Computed values

1. Mn in fcc Cu at the Σ = 11 symmetric tilt boundary, GB plane (332), rotation axis [1-10], Cu substitutional site, 3.6 Å off the boundary plane, 1 solute/1.20 nm²: r²SCAN (remark: this method missed its lab check) segregation energy relative to a substitutional site in bulk Cu (negative = favorable segregation) -0.09 eV